First-principles data

NiCoRu2Sr4Si4 (space group I-42m)
functional: r2SCAN+rVV10
calculated band gap: 0.00 eV

Al8Ru, film with its surfaces parallel to the (100) planes, ≈13-Å-thick layer, film plane {110} in the underlying cubic frame, outermost Al exchanged for Ti
functional: hybrid DFT (HSE06)
calculated band gap: 0.00 eV

Sn2MnTiSr6O14 (space group Amm2)
functional: hybrid DFT (HSE06)
calculated band gap: 2.52 eV

Rh3Mn2Mg(101) surface (space group P4/mmm), 11.4-Å-thick slab
functional: hybrid DFT (HSE06)
calculated band gap: 0.00 eV

WFeO4Cl (space group P4/nmm), free-standing 2D crystal, 2L
functional: HISS
remark: not the ground state
calculated band gap: 3.76 eV

BaPdIn (space group C2/m), (001) surface, 17.1 Å film
functional: HISS
calculated band gap: 0.00 eV

Zn4AuPt3(110) surface (space group P4/mmm), 10.1-Å-thick slab
functional: DFT (r2SCAN)
calculated band gap: 0.00 eV

TaTi2Ge (space group P4/mmm)
functional: hybrid DFT (HSE06)
calculated band gap: 0.00 eV

Ba4SbTe2Br (space group I4/mmm)
functional: HISS
calculated band gap: 1.36 eV

In8Au4TiZr3 (space group I4/mmm)
functional: DFT-PBEsol
calculated band gap: 0.00 eV

NbTiO4(110) surface (space group I4_1md), 9.4-Å-thick slab
functional: DFT-PBEsol
calculated band gap: 0.21 eV

BiMnSe2Br (space group Pnma)
functional: PBEsol+DMFT
remark: not the ground state
calculated band gap: 1.66 eV

Pd2Au5Ag2 (space group C2/m), (001) surface, 8.1 Å film
functional: HISS
calculated band gap: 0.00 eV

W2S2SeTe (space group Cm)
functional: GLLB-SC
calculated band gap: 1.36 eV

Mo2Nb (space group Fd-3m)
functional: hybrid DFT (HSE06)
calculated band gap: 0.00 eV

WTaTi(11-20) surface (space group P3m1), 4.5-Å-thick slab
functional: r2SCAN+D3(BJ)
calculated band gap: 0.00 eV